Relaxed structures from a DFT study of a Si dangling bond (backed by three O) near the interface of SiO2 on Si(001)

They can include metastable forms and reference structures, such as a clean host or a free molecule. Learned potentials proposed many of the starting structures, and made any amorphous part.

A reaction's end (ClH7O87Si166), relaxed in r2SCAN:
261
Lattice="12.1738 0 0 0 12.1738 0 -0.3008 0.1299 29.8115" pbc="T T T"
O 5.989 6.075 0.101
Si 9.376 11.255 0.106
O 3.817 1.392 0.217
Si 2.488 8.962 0.404
O 10.433 10.089 0.465
Si 2.272 0.919 0.557
Si 4.498 5.561 0.637
Si 11.758 7.678 0.629
Si 7.131 10.571 0.625
Si 5.297 1.927 0.699
Si 11.919 3.91 0.731
Si 7.477 6.621 0.675
Si 9.57 3.284 0.892
O 9.9 0.302 1.017
Si 2.338 10.982 1.694
Si 3.536 7.348 1.825
Si 6.126 0.084 1.921
Si 7.218 8.595 1.931
Si 10.925 9.435 1.911
Si 1.126 2.439 1.954
Si 8.427 4.967 2.035
Si 12.121 5.87 1.983
Si 4.832 3.743 2.068
Si 9.675 1.396 2.219
Si 5.341 8.016 3.242
Si 0.524 10.421 3.164
Si 4.189 11.565 3.15
Si 2.93 3.147 3.316
Si 1.781 6.646 3.259
Si 9.057 9.098 3.324
Si 7.816 0.693 3.431
Si 6.654 4.289 3.409
Si 10.262 5.56 3.383
Si 11.592 1.788 3.452
Si 1.134 8.553 4.541
Si 3.556 1.226 4.562
Si 6.004 6.184 4.641
Si 4.764 9.809 4.631
Si 10.886 3.685 4.693
Si 2.376 4.923 4.724
Si 8.453 10.965 4.665
Si -0.04 12.114 4.723
Si 7.214 2.486 4.786
Si 9.663 7.349 4.756
Si 1.789 0.614 6.016
Si 5.341 1.84 6.02
Si 0.53 4.312 6.046
Si 4.212 5.535 6.039
Si 11.531 7.976 6.018
Si 2.938 9.162 5.971
Si 6.607 10.374 6.01
Si 10.269 11.562 6.045
Si 9.072 3.079 6.077
Si 7.811 6.742 6.057
Si 9.675 1.235 7.396
Si 1.15 2.46 7.366
Si 4.784 3.682 7.381
Si 8.435 4.909 7.411
Si -0.067 6.141 7.39
Si 3.574 7.36 7.377
Si 7.213 8.565 7.408
Si 10.885 9.761 7.416
Si 2.364 10.97 7.379
Si 5.993 12.2 7.377
Si 7.828 0.645 8.732
Si 11.5 1.863 8.741
Si 2.962 3.084 8.738
Si 10.275 5.527 8.747
Si 1.758 6.732 8.746
Si 4.178 11.578 8.745
Si 6.606 4.279 8.757
Si 5.395 7.946 8.765
Si 9.048 9.15 8.771
Si 0.535 10.4 8.755
Si -0.073 0.059 10.115
Si 3.565 1.25 10.089
Si 7.236 2.465 10.112
Si 10.901 3.698 10.104
Si 2.376 4.904 10.109
Si 5.99 6.1 10.131
Si 9.64 7.309 10.134
Si 1.125 8.555 10.091
Si 4.789 9.771 10.116
Si 8.439 11.003 10.098
Si 5.393 1.85 11.443
Si 2.95 9.144 11.44
Si 1.748 0.666 11.479
Si 9.065 3.109 11.463
Si 0.57 4.283 11.469
Si 4.172 5.502 11.518
Si 7.817 6.685 11.507
Si 11.48 7.931 11.456
Si 6.615 10.402 11.461
Si 10.26 11.632 11.455
Si 5.997 0.056 12.827
Si 9.677 1.304 12.821
Si 4.806 3.643 12.845
Si -0.031 6.107 12.809
Si 7.191 8.555 12.788
Si 10.831 9.772 12.767
Si 2.333 10.966 12.767
Si 1.186 2.489 12.889
Si 8.448 4.869 12.916
Si 3.531 7.355 12.852
Si 8.993 9.202 14.124
Si 0.499 10.328 14.088
Si 4.141 11.559 14.129
Si 7.828 0.753 14.165
Si 11.494 1.908 14.208
Si 10.358 5.517 14.186
Si 5.373 7.987 14.162
Si 3.048 3.022 14.283
Si 6.579 4.224 14.273
Si 1.735 6.706 14.252
Si 9.728 7.406 15.44
Si 8.368 11.071 15.442
Si -0.104 12.158 15.411
Si 5.974 6.163 15.474
Si 3.589 1.112 15.621
Si 10.922 3.715 15.636
Si 2.503 4.901 15.602
Si 1.05 8.555 15.566
Si 4.772 9.789 15.55
Si 7.148 2.397 15.755
Si 7.939 6.592 16.632
Si 10.28 11.447 16.724
Si 1.77 0.122 16.794
Si 2.83 9.368 16.825
Si 6.435 10.934 16.78
Si 8.889 3.561 16.893
Si 0.675 4.341 16.926
Si 11.252 8.472 16.902
Si 5.529 1.053 17.004
Si 4.308 5.586 17.008
O 8.292 5.072 17.134
O 10.734 9.969 17.268
O 2.323 10.844 17.316
O 0.374 5.802 17.587
H 4.796 4.36 17.712
H 10.039 0.166 17.889
O 7.825 7.638 17.877
O 1.246 0.81 18.175
O 1.03 3.394 18.211
O 3.07 8.437 18.167
O 6.871 10.172 18.182
O 9.234 3.118 18.436
O 11.354 7.864 18.42
Si 4.139 7.302 18.655
Si 11.704 6.354 18.846
Si 7.021 8.679 18.802
Si 1.568 2.122 19.044
O 10.359 5.49 19.008
O 5.532 8.082 18.979
Si 4.579 1.353 19.203
O 3.181 2.212 19.24
Si 9.656 4.166 19.608
O 4.25 12.022 19.792
O 3.715 6.663 20.096
O 5.595 2.104 20.219
O 0.43 6.316 20.174
O 7.87 8.802 20.169
O 8.377 4.648 20.442
O 0.775 2.005 20.452
O 10.746 3.439 20.518
Cl 1.626 10.785 20.595
O 6.037 5.71 20.822
O 10.586 0.884 21.128
O 7.993 1.47 21.066
O 8.73 11.147 21.079
Si 3.508 11.396 21.096
Si 11.525 2.213 21.191
H 1.989 8.49 21.255
Si 4.657 6.355 21.389
Si 6.548 2.021 21.523
Si 7.246 4.927 21.539
Si 8.158 9.69 21.487
Si 9.106 0.437 21.628
Si 0.543 6.834 21.69
O 4.284 10.12 21.666
O 1.838 7.79 21.902
O 6.723 3.509 22.132
O 11.355 7.614 22.057
O 3.361 0.358 22.223
O 5.037 7.701 22.193
O 3.958 5.248 22.34
O 6.767 9.79 22.283
O 9.252 9.036 22.457
Si 5.282 9.245 22.589
O 5.876 1.058 22.655
O 11.757 2.647 22.733
O 0.742 5.569 22.662
O 7.762 5.843 22.773
O 9.011 0.501 23.245
Si 4.355 1.137 23.236
O 3.927 2.685 23.179
O 9.968 4.593 23.208
Si 10.41 8.229 23.206
H 2.019 8.872 23.397
Si 3.865 4.232 23.595
H 1.599 10.316 23.666
Si 10.97 3.505 23.86
Si 8.943 5.663 23.864
O 2.193 9.628 23.974
O 9.729 7.053 24.095
Si 1.058 5.246 24.212
O 11.292 9.158 24.202
O 5.097 9.44 24.186
O 2.439 4.443 24.315
O 11.268 0.258 24.473
Si 9.805 0.929 24.577
O 4.243 0.446 24.7
O 10.028 2.521 24.725
O 5.03 4.534 24.685
O -0.12 4.281 24.78
O 1.661 12.109 24.93
O 1.137 6.632 25.024
O 4.81 7.075 25.154
O 8.376 5.128 25.27
Si 5.469 8.52 25.463
O 7.094 8.46 25.64
Si 0.196 12.199 25.617
Si 11.204 9.386 25.817
Si 3.058 12.272 25.752
O 9.021 0.442 25.878
Si 4.931 5.636 25.87
O 9.611 9.438 26.094
O -0.222 10.762 26.28
Si 1.119 7.336 26.485
O 0.287 1.335 26.601
O 11.885 8.14 26.612
O 2.312 8.404 26.603
Si 8.102 9.259 26.632
Si 7.74 5.078 26.748
O 3.217 10.976 26.693
O 2.901 1.372 26.753
O 3.649 5.269 26.765
O 6.264 5.734 26.768
O 7.461 10.737 26.826
O 4.841 9.03 26.87
O 7.465 3.549 27.182
Si 8.265 12.093 27.184
Si 3.326 9.467 27.255
Si 1.555 1.913 27.483
O 1.765 3.526 27.646
O 1.32 6.144 27.586
O 7.256 1.031 27.761
Si 2.463 4.997 27.821
O 8.728 5.878 27.759
O 8.214 8.485 28.044
Si 7.283 2.515 28.402
O 9.329 11.746 28.353
Si 8.76 7.149 28.799
O 1.267 1.186 28.904
O 3.054 9.425 28.858
H -0.157 4.276 29.133
O 5.89 2.62 29.239
H 6.043 10.483 29.194
O 8.56 2.788 29.349
O 3.16 5.174 29.276
O 10.296 7.405 29.32
O 0.695 8.46 29.808

A reaction's end (ClH7O87Si166), relaxed in r2SCAN:
261
Lattice="12.1738 0 0 0 12.1738 0 -0.3008 0.1299 29.8115" pbc="T T T"
O 0.974 8.323 0.008
O 5.974 6.069 0.099
Si 9.369 11.245 0.114
O 3.817 1.389 0.206
Si 2.465 8.953 0.409
Si 2.268 0.918 0.535
O 10.426 10.082 0.48
Si 4.485 5.551 0.636
Si 11.739 7.673 0.642
Si 7.122 10.564 0.626
Si 5.296 1.925 0.689
Si 11.913 3.909 0.728
Si 7.463 6.616 0.667
Si 9.566 3.281 0.894
O 9.888 0.298 1.018
Si 2.327 10.982 1.686
Si 3.524 7.34 1.823
Si 6.119 0.081 1.916
Si 1.12 2.432 1.941
Si 7.207 8.587 1.929
Si 10.914 9.429 1.927
Si 8.417 4.965 2.031
Si 12.109 5.863 1.988
Si 4.826 3.736 2.067
Si 9.668 1.392 2.22
Si 4.18 11.561 3.144
Si 5.329 8.009 3.239
Si 0.518 10.418 3.166
Si 2.922 3.139 3.31
Si 1.771 6.64 3.261
Si 9.042 9.092 3.329
Si 7.807 0.688 3.43
Si 11.588 1.783 3.446
Si 6.646 4.284 3.407
Si 10.249 5.554 3.385
Si 1.126 8.549 4.542
Si 3.546 1.22 4.559
Si 5.993 6.178 4.64
Si 4.753 9.804 4.627
Si 10.877 3.678 4.691
Si 2.367 4.915 4.721
Si 8.441 10.96 4.667
Si -0.048 12.111 4.723
Si 7.205 2.481 4.785
Si 9.652 7.342 4.758
Si 1.781 0.609 6.016
Si 5.33 1.835 6.018
Si 0.52 4.306 6.044
Si 4.202 5.529 6.038
Si 11.521 7.971 6.018
Si 2.93 9.158 5.971
Si 6.594 10.368 6.01
Si 10.259 11.557 6.044
Si 9.064 3.072 6.075
Si 7.8 6.736 6.057
Si 9.664 1.228 7.395
Si 1.14 2.455 7.365
Si 4.774 3.676 7.379
Si 8.426 4.902 7.409
Si -0.076 6.135 7.389
Si 3.564 7.354 7.376
Si 7.201 8.559 7.407
Si 10.875 9.756 7.416
Si 2.354 10.966 7.38
Si 5.98 12.194 7.376
Si 7.816 0.637 8.73
Si 11.489 1.856 8.738
Si 2.952 3.08 8.737
Si 10.266 5.523 8.745
Si 1.749 6.726 8.746
Si 4.167 11.574 8.748
Si 6.597 4.271 8.754
Si 5.383 7.94 8.766
Si 9.037 9.146 8.77
Si 0.525 10.394 8.756
Si -0.084 0.053 10.115
Si 3.554 1.248 10.09
Si 7.223 2.456 10.11
Si 10.889 3.691 10.1
Si 2.367 4.899 10.111
Si 5.98 6.092 10.127
Si 9.63 7.306 10.132
Si 1.117 8.549 10.091
Si 4.778 9.767 10.117
Si 8.426 10.998 10.099
Si 5.382 1.849 11.447
Si 2.941 9.136 11.443
Si 1.737 0.663 11.478
Si 9.053 3.099 11.458
Si 0.557 4.275 11.466
Si 4.166 5.492 11.518
Si 7.805 6.68 11.502
Si 11.471 7.928 11.456
Si 6.602 10.4 11.464
Si 10.248 11.627 11.454
Si 5.985 0.056 12.831
Si 9.667 1.298 12.821
Si -0.045 6.099 12.803
Si 7.177 8.549 12.787
Si 10.82 9.769 12.767
Si 2.324 10.964 12.764
Si 1.173 2.484 12.89
Si 4.798 3.638 12.857
Si 8.43 4.859 12.904
Si 3.53 7.344 12.851
Si 8.976 9.201 14.119
Si 0.49 10.333 14.085
Si 4.128 11.554 14.132
Si 7.816 0.761 14.166
Si 11.483 1.903 14.212
Si 10.336 5.501 14.168
Si 1.733 6.68 14.238
Si 5.366 7.981 14.172
Si 3.034 3.01 14.289
Si 6.574 4.232 14.284
Si 9.688 7.38 15.418
Si 8.344 11.072 15.433
Si -0.11 12.158 15.425
Si 5.968 6.168 15.499
Si 1.057 8.537 15.526
Si 3.575 1.1 15.63
Si 10.904 3.717 15.631
Si 2.494 4.885 15.611
Si 4.76 9.787 15.555
Si 7.148 2.408 15.765
Si 7.923 6.61 16.68
Si 10.262 11.424 16.707
Si 1.764 0.096 16.819
Si 11.25 8.426 16.817
Si 2.816 9.34 16.819
Si 6.419 10.943 16.785
Si 8.887 3.58 16.914
Si 0.657 4.319 16.924
Si 5.522 1.069 17
Si 4.298 5.571 17.021
O 8.295 5.092 17.172
O 10.705 9.914 17.167
O 2.288 10.802 17.326
O 0.376 5.776 17.603
H 4.793 4.339 17.708
H 10.03 0.093 17.909
O 7.831 7.656 17.932
O 3.037 8.395 18.147
O 1.276 0.74 18.237
O 0.981 3.33 18.187
O 6.863 10.185 18.184
O 9.268 3.148 18.449
O 11.371 7.866 18.373
Si 4.122 7.29 18.665
Si 6.996 8.705 18.835
Si 11.746 6.366 18.869
O 5.504 8.1 18.963
Si 1.557 2.097 19.055
O 10.392 5.527 19.079
Si 4.576 1.386 19.192
O 3.167 2.234 19.235
H 11.435 9.271 19.452
Si 9.675 4.188 19.636
O 4.276 12.051 19.76
O 3.715 6.649 20.105
O 5.591 2.162 20.188
O 0.516 6.427 20.155
O 7.791 8.868 20.229
Cl 11.456 10.373 20.151
H 1.51 10.894 20.186
O 0.755 1.961 20.458
O 10.764 3.444 20.534
O 8.385 4.654 20.46
O 2.249 10.542 20.695
O 6.067 5.776 20.82
O 7.984 1.548 21.079
Si 3.585 11.362 21.069
O 10.543 0.896 21.168
Si 11.515 2.204 21.209
O 8.57 11.211 21.208
Si 4.667 6.374 21.396
Si 6.521 2.071 21.509
Si 7.247 4.958 21.545
H 1.891 8.838 21.453
Si 8.159 9.692 21.576
Si 9.052 0.494 21.685
Si 0.654 6.941 21.684
O 4.53 10.252 21.73
O 1.852 7.983 21.915
O 6.676 3.555 22.13
O 11.388 7.55 22.076
O 3.331 0.362 22.158
O 5.003 7.722 22.208
O 4.01 5.24 22.341
O 9.374 9.071 22.405
O 6.881 9.616 22.545
O 5.845 1.083 22.613
O 0.923 5.636 22.601
O 11.778 2.648 22.741
Si 5.325 9.231 22.671
O 7.775 5.852 22.788
Si 4.317 1.133 23.184
O 3.884 2.682 23.166
O 9.984 4.592 23.208
Si 10.467 8.223 23.201
O 8.989 0.623 23.298
Si 3.901 4.227 23.594
Si 11.015 3.533 23.864
Si 8.968 5.672 23.865
O 9.733 7.073 24.088
Si 1.131 5.307 24.163
O 11.349 9.131 24.218
O 2.5 4.496 24.346
O 4.972 9.405 24.25
O 11.273 0.237 24.465
O 4.228 0.431 24.647
Si 9.843 0.974 24.615
O -0.061 4.353 24.717
O 5.081 4.489 24.682
O 10.128 2.555 24.792
O 1.683 11.98 24.947
O 1.16 6.685 24.993
O 4.806 7.024 25.171
O 8.421 5.125 25.276
Si 5.437 8.476 25.497
O 7.065 8.46 25.633
Si 0.209 12.149 25.598
Si 3.079 12.258 25.737
Si 11.198 9.361 25.824
O 9.061 0.479 25.916
Si 4.968 5.582 25.874
O 9.6 9.407 26.062
O -0.245 10.742 26.297
Si 1.134 7.365 26.457
O 2.273 8.512 26.503
O 0.312 1.307 26.559
O 11.877 8.119 26.633
Si 8.093 9.251 26.612
O 2.909 1.375 26.712
Si 7.776 5.059 26.748
O 3.322 10.988 26.702
O 3.713 5.192 26.792
O 6.303 5.718 26.764
O 7.476 10.74 26.799
O 4.827 8.95 26.925
O 7.492 3.529 27.173
Si 8.278 12.09 27.188
Si 3.328 9.473 27.26
Si 1.561 1.907 27.448
O 1.754 3.526 27.621
O 1.401 6.181 27.552
O 7.257 1.014 27.774
Si 2.486 4.981 27.808
O 8.749 5.859 27.774
O 8.207 8.473 28.023
Si 7.288 2.504 28.4
O 9.328 11.722 28.361
Si 8.751 7.145 28.794
O 3.008 9.402 28.847
O 1.278 1.184 28.874
H -0.162 4.284 29.131
O 5.891 2.621 29.232
H 6.04 10.477 29.191
O 3.143 5.154 29.283
O 10.278 7.409 29.333
O 8.559 2.78 29.353

A reaction's end (ClH7O87Si166), relaxed in r2SCAN:
261
Lattice="12.1738 0 0 0 12.1738 0 -0.3008 0.1299 29.8115" pbc="T T T"
O 0.974 8.326 0.01
O 5.968 6.067 0.102
Si 9.364 11.25 0.103
O 3.808 1.387 0.208
Si 2.461 8.964 0.418
Si 2.258 0.92 0.535
O 10.419 10.084 0.47
Si 4.479 5.553 0.642
Si 11.741 7.674 0.648
Si 7.118 10.566 0.619
Si 5.287 1.919 0.692
Si 11.907 3.911 0.729
Si 7.457 6.612 0.672
Si 9.56 3.279 0.894
O 9.884 0.297 1.016
Si 2.316 10.987 1.693
Si 3.519 7.344 1.826
Si 6.111 0.076 1.917
Si 1.112 2.433 1.942
Si 7.2 8.588 1.925
Si 10.905 9.434 1.92
Si 8.41 4.96 2.033
Si 12.106 5.863 1.992
Si 4.819 3.733 2.066
Si 9.661 1.39 2.218
Si 4.172 11.56 3.146
Si 5.325 8.01 3.24
Si 0.506 10.419 3.167
Si 2.914 3.138 3.31
Si 1.767 6.639 3.263
Si 9.035 9.091 3.324
Si 7.799 0.685 3.428
Si 11.58 1.781 3.446
Si 6.638 4.281 3.408
Si 10.243 5.552 3.384
Si 1.115 8.547 4.541
Si 3.538 1.218 4.558
Si 5.986 6.176 4.638
Si 4.744 9.802 4.628
Si 10.869 3.675 4.689
Si 2.361 4.913 4.721
Si 8.432 10.957 4.663
Si 12.115 12.109 4.723
Si 7.196 2.477 4.783
Si 9.643 7.341 4.755
Si 1.772 0.606 6.014
Si 5.322 1.832 6.015
Si 0.513 4.302 6.041
Si 4.196 5.526 6.037
Si 11.512 7.966 6.016
Si 2.919 9.154 5.97
Si 6.585 10.365 6.008
Si 10.248 11.553 6.041
Si 9.055 3.068 6.072
Si 7.792 6.733 6.055
Si 9.653 1.223 7.391
Si 1.13 2.45 7.362
Si 4.767 3.672 7.378
Si 8.418 4.898 7.406
Si 12.088 6.129 7.386
Si 3.552 7.35 7.374
Si 7.19 8.554 7.406
Si 10.863 9.751 7.412
Si 2.344 10.962 7.378
Si 5.97 12.191 7.372
Si 7.805 0.634 8.725
Si 11.478 1.849 8.733
Si 2.943 3.074 8.732
Si 10.257 5.515 8.743
Si 1.738 6.719 8.744
Si 4.157 11.569 8.742
Si 6.59 4.266 8.753
Si 5.371 7.934 8.764
Si 9.026 9.139 8.767
Si 0.513 10.389 8.751
Si -0.098 0.047 10.11
Si 3.545 1.243 10.085
Si 7.219 2.452 10.109
Si 10.877 3.68 10.096
Si 2.354 4.889 10.108
Si 5.966 6.084 10.124
Si 9.619 7.297 10.128
Si 1.103 8.543 10.085
Si 4.767 9.762 10.112
Si 8.411 10.993 10.091
Si 5.375 1.841 11.439
Si 2.928 9.131 11.433
Si 10.228 11.626 11.446
Si 1.725 0.656 11.468
Si 9.048 3.09 11.465
Si 0.544 4.261 11.462
Si 4.152 5.476 11.516
Si 7.793 6.67 11.495
Si 11.458 7.923 11.451
Si 6.591 10.391 11.459
Si 9.658 1.288 12.833
Si -0.063 6.086 12.792
Si 3.513 7.336 12.836
Si 7.169 8.537 12.778
Si 10.796 9.768 12.754
Si 2.311 10.959 12.753
Si 5.98 12.223 12.822
Si 1.16 2.468 12.887
Si 4.785 3.619 12.858
Si 8.414 4.854 12.904
Si 8.962 9.195 14.119
Si 0.463 10.342 14.062
Si 4.121 11.547 14.114
Si 7.8 0.749 14.174
Si 11.478 1.893 14.224
Si 10.316 5.513 14.165
Si 1.717 6.668 14.218
Si 5.356 7.959 14.151
Si 3.021 2.976 14.288
Si 6.562 4.211 14.285
Si 9.687 7.395 15.433
Si 8.334 11.06 15.441
Si -0.113 12.144 15.449
Si 5.958 6.152 15.489
Si 0.999 8.533 15.476
Si 4.767 9.776 15.516
Si 3.562 1.059 15.644
Si 10.874 3.723 15.614
Si 2.486 4.867 15.583
Si 7.113 2.381 15.78
Si 7.914 6.599 16.669
Si 2.806 9.274 16.699
Si 10.248 11.428 16.724
Si 6.403 10.927 16.788
Si 8.859 3.56 16.903
Si 0.64 4.313 16.875
Si 11.236 8.456 16.86
Si 1.77 12.205 16.854
Si 5.485 1.032 17.046
Si 4.307 5.485 17.004
O 8.266 5.073 17.149
O 10.711 9.945 17.245
O 2.29 10.708 17.362
H 4.822 4.234 17.636
O 0.433 5.749 17.617
H 10.005 0.13 17.902
O 7.829 7.631 17.933
O 3.015 8.23 17.956
O 0.938 3.243 18.064
O 6.848 10.163 18.183
O 1.321 0.68 18.279
O 9.222 3.132 18.445
O 11.388 7.848 18.367
Si 4.12 7.217 18.612
Si 11.734 6.35 18.83
Si 6.975 8.675 18.821
O 5.478 8.073 18.887
Si 1.545 2.097 19.02
O 10.385 5.493 18.98
Si 4.48 1.345 19.247
O 3.147 2.309 19.2
H 2.594 10.151 19.167
Si 9.638 4.202 19.602
O 4.001 12.06 19.802
O 3.023 9.893 20.004
O 3.682 6.711 20.105
O 5.555 2.061 20.222
O 0.437 6.372 20.172
O 7.749 8.839 20.23
O 0.731 2.08 20.411
O 8.357 4.75 20.395
H 2.502 9.169 20.419
O 10.687 3.477 20.556
O 6.051 5.875 20.825
O 10.561 0.913 21.112
O 7.987 1.525 21.063
O 8.679 11.18 21.134
Si 11.498 2.243 21.181
Si 3.281 11.397 21.158
Si 4.652 6.471 21.398
Si 6.532 2.064 21.511
Si 7.23 5.01 21.503
Si 8.066 9.737 21.543
Cl 1.179 11.279 21.467
Si 9.085 0.484 21.639
Si 0.505 6.984 21.653
O 1.651 8.152 21.709
O 6.675 3.587 22.037
O 11.257 7.639 22.04
O 3.392 0.57 22.113
O 4.121 10.366 22.096
O 4.938 7.852 22.182
H 1.385 8.957 22.177
O 6.678 9.886 22.341
O 4.013 5.344 22.364
O 9.152 9.057 22.517
O 0.846 5.746 22.625
O 5.917 1.145 22.699
O 11.767 2.674 22.719
Si 5.194 9.364 22.709
O 7.758 5.865 22.776
Si 4.363 1.208 23.2
O 3.957 2.768 23.201
O 9.956 4.596 23.213
Si 10.342 8.248 23.219
O 9.025 0.59 23.256
Si 3.911 4.305 23.601
Si 11.003 3.542 23.852
Si 8.93 5.663 23.869
O 9.705 7.058 24.118
Si 1.105 5.353 24.167
O 11.284 9.145 24.2
O 2.481 4.553 24.309
O 5.052 9.442 24.323
O 11.296 0.25 24.445
Si 9.854 0.963 24.584
O 4.242 0.478 24.654
O -0.078 4.378 24.704
O 5.082 4.562 24.697
O 10.122 2.548 24.77
O 1.163 6.72 25.011
O 1.704 11.992 24.951
O 4.789 7.068 25.21
O 8.364 5.122 25.272
Si 5.467 8.492 25.554
Si 0.226 12.166 25.583
O 7.092 8.435 25.69
Si 3.1 12.283 25.737
Si 11.191 9.381 25.818
O 9.068 0.459 25.882
Si 4.952 5.625 25.907
O 9.603 9.42 26.091
O -0.237 10.756 26.273
Si 1.141 7.392 26.479
O 2.29 8.53 26.526
O 0.315 1.32 26.551
O 11.884 8.149 26.628
O 2.911 1.389 26.726
Si 8.103 9.262 26.653
O 3.348 11.005 26.697
Si 7.751 5.084 26.759
O 3.687 5.213 26.799
O 6.282 5.752 26.805
O 7.474 10.749 26.807
O 4.848 8.968 26.979
O 7.469 3.558 27.193
Si 8.284 12.102 27.17
Si 3.344 9.5 27.279
Si 1.557 1.917 27.451
O 1.738 3.538 27.625
O 1.386 6.201 27.569
O 7.266 1.035 27.742
Si 2.466 4.994 27.821
O 8.746 5.893 27.756
O 8.222 8.509 28.076
Si 7.282 2.511 28.4
O 9.328 11.74 28.353
Si 8.753 7.153 28.808
O 1.267 1.192 28.875
O 3.004 9.438 28.862
H -0.166 4.286 29.132
O 5.887 2.606 29.235
H 6.03 10.48 29.187
O 3.131 5.158 29.293
O 10.285 7.4 29.34
O 8.557 2.778 29.352
